DFT results

1. tetragonal RuNi₄Pd (space group P4/mmm): PBEsol elastic constant C13 198.0 GPa, elastic constant C33 294.0 GPa, elastic constant C44 145.8 GPa, maximum local spin moment 0.494 Bohr magnetons, Poisson's ratio (Hill) 0.309, polycrystalline longitudinal sound velocity 5.995 km s⁻¹
2. hexagonal SrCuAs (space group P6̄m2): PBEsol elastic constant C13 27.22 GPa, elastic constant C33 101.8 GPa, elastic constant C44 33.58 GPa, Poisson's ratio (Hill) 0.234, polycrystalline longitudinal sound velocity 4.603 km s⁻¹, isotropic aggregate VS 2.713 km s⁻¹